formula	symmetry	theory	remark	calculated smallest direct gap [eV]
InSb3SeTe5	Pm	HSE06+D3(BJ)	doubtful: the gap is so narrow that the bands may be crossed or inverted	0.633